Calculations on Ag2ClBr (P4/nmm) with GFN1-xTB (tight binding) yield a mean atomic volume of 23.5 Å^3/atom. Calculations on Al2SeTe (P4/mmm) (cell parameters taken from In2TeSe) with LDA yield a calculated Eg of 0.00 eV. With LDA, we obtain for MoTaTe4 (P-6m2) a mean atomic volume of 24.9 Å^3/atom. Calculations on BInNP (P-6m2) with PBE+D2 yield a mean atomic volume of 16.4 Å^3/atom.